Calculations on MgAl4GeN6 (space group Cm) with PET-OMAD-S (machine-learned potential) yield a bulk modulus of 178 GPa. With DFT (PBEsol), we obtain for Ta2Cl (space group C2/m) a bulk modulus of 129 GPa. Calculations on Al3PAsSb (space group P3m1) with PET-OMat-S (machine-learned potential) yield a bulk modulus of 62 GPa. Calculations on HfTa3Si8 (space group Amm2) with PET-OMAD-S (machine-learned potential) yield a bulk modulus of 157 GPa. With MACE-MPA-0+D3(BJ) (machine-learned potential), we obtain for Ba2TiPbO6 (space group Amm2) a bulk modulus of 96 GPa. With MACE-MPA-0 (machine-learned potential), we obtain for Bi2InGaO6 (space group R3) a bulk modulus of 130 GPa. With WC, we obtain for ordered Cs0.5Li1.5S (space group P-3m1) a bulk modulus of 9 GPa. With SevenNet-l3i5 (machine-learned potential), we obtain for AuAg3Sn4 (space group P2/m) a bulk modulus of 60 GPa. With DFT (PBEsol), we obtain for Cs2CdPbBr6 (space group Fm-3m) a bulk modulus of 25 GPa. Calculations on ScTaS2 (space group P-3m1) with DFT (PBE) yield a bulk modulus of 142 GPa. Calculations on RbBiTe2 (space group P63/mmc) with DFT (PBE) yield a bulk modulus of 24 GPa. Calculations on As (space group C2/m) with PBE+D3 yield a bulk modulus of 81 GPa. In experiments on As (R-3m), the bulk modulus is 63.1 GPa (298 K). Calculations on AuAl2 (space group P-3m1) with DFT (PBEsol) yield a bulk modulus of 102 GPa. Calculations on ordered Mo0.75W0.25Si2 (space group Immm) with MACE-MPA-0 (machine-learned potential) yield a bulk modulus of 262 GPa. With SevenNet-l3i5 (machine-learned potential), we obtain for MoFe2Al (space group Fm-3m) a bulk modulus of 232 GPa. Calculations on cadmoselite (CdSe) with DFT-LDA yield a bulk modulus of 61 GPa. Experimentally, it has a bulk modulus of 55 GPa.